DFT results

isolated neutral C–Hg atom pair, head-on approach along the lowest potential curve found, at the stated c.m. energy
functional: scalar-relativistic r²SCAN
remark: not checked against measurements
classical turning point at 1000 eV: 0.4571 Å
classical turning point at 3000 eV: 0.303 Å

isolated neutral Ti–Br atom pair, head-on approach along the lowest potential curve found, at the stated c.m. energy
functional: scalar-relativistic Hartree-Fock
remark: not checked against measurements
classical turning point at 1 eV: 1.891 Å
classical turning point at 3 eV: 1.802 Å
classical turning point at 10 eV: 1.611 Å
classical turning point at 30 eV: 1.362 Å
classical turning point at 100 eV: 1.054 Å
classical turning point at 300 eV: 0.800 Å

an isolated pair of neutral Ca and Os atoms, lowest electronic state found, head-on collision, by centre-of-mass energy
functional: scalar-relativistic ωB97M-V
remark: not checked against measurements
classical turning point at 300 eV: 0.844 Å
classical turning point at 1000 eV: 0.619 Å
classical turning point at 3000 eV: 0.4396 Å

isolated neutral Ta–Bi atom pair, head-on approach along the lowest potential curve found, at the stated c.m. energy
functional: scalar-relativistic CCSD(T)
remark: not checked against measurements; lacks spin-orbit coupling, which matters here
classical turning point at 1 eV: 2.082 Å
classical turning point at 3 eV: 2.002 Å
classical turning point at 10 eV: 1.830 Å
classical turning point at 30 eV: 1.595 Å
classical turning point at 100 eV: 1.301 Å

isolated neutral B–Mo atom pair, head-on approach along the lowest potential curve found, at the stated c.m. energy
functional: scalar-relativistic MP2
remark: not checked against measurements
classical turning point at 1000 eV: 0.3789 Å
classical turning point at 3000 eV: 0.2359 Å

isolated neutral Y–Re atom pair, head-on approach along the lowest potential curve found, at the stated c.m. energy
functional: scalar-relativistic r²SCAN
remark: not checked against measurements; lacks spin-orbit coupling, which matters here
classical turning point at 1 eV: 1.800 Å
classical turning point at 3 eV: 1.725 Å
classical turning point at 10 eV: 1.583 Å
classical turning point at 30 eV: 1.398 Å
classical turning point at 100 eV: 1.162 Å

an isolated pair of neutral Ar and Ag atoms, lowest electronic state found, head-on collision, by centre-of-mass energy
functional: scalar-relativistic Hartree-Fock
remark: not checked against measurements
classical turning point at 1 eV: 2.366 Å
classical turning point at 3 eV: 2.001 Å
classical turning point at 10 eV: 1.658 Å
classical turning point at 30 eV: 1.365 Å
classical turning point at 100 eV: 1.054 Å
classical turning point at 300 eV: 0.812 Å

isolated neutral Zr–Tl atom pair, head-on approach along the lowest potential curve found, at the stated c.m. energy
functional: scalar-relativistic ωB97M-V
remark: not checked against measurements
classical turning point at 300 eV: 0.984 Å
classical turning point at 1000 eV: 0.736 Å
classical turning point at 3000 eV: 0.535 Å

an isolated pair of neutral Cl and Pt atoms, lowest electronic state found, head-on collision, by centre-of-mass energy
functional: scalar-relativistic r²SCAN
remark: not checked against measurements; lacks spin-orbit coupling, which matters here
classical turning point at 1 eV: 1.669 Å
classical turning point at 3 eV: 1.612 Å
classical turning point at 10 eV: 1.482 Å
classical turning point at 30 eV: 1.299 Å
classical turning point at 100 eV: 1.058 Å

isolated neutral O–Bi atom pair, head-on approach along the lowest potential curve found, at the stated c.m. energy
functional: scalar-relativistic MP2
remark: not checked against measurements; lacks spin-orbit coupling, which matters here
classical turning point at 1 eV: 1.524 Å
classical turning point at 3 eV: 1.474 Å
classical turning point at 10 eV: 1.362 Å
classical turning point at 30 eV: 1.198 Å
classical turning point at 100 eV: 0.962 Å

isolated neutral Cr–Pb atom pair, head-on approach along the lowest potential curve found, at the stated c.m. energy
functional: scalar-relativistic MP2
remark: not checked against measurements
classical turning point at 300 eV: 0.894 Å
classical turning point at 1000 eV: 0.657 Å

isolated neutral Kr–Rh atom pair, head-on approach along the lowest potential curve found, at the stated c.m. energy
functional: scalar-relativistic MP2
remark: not checked against measurements
classical turning point at 1 eV: 2.032 Å
classical turning point at 3 eV: 1.868 Å
classical turning point at 10 eV: 1.638 Å
classical turning point at 30 eV: 1.400 Å
classical turning point at 100 eV: 1.133 Å
classical turning point at 300 eV: 0.901 Å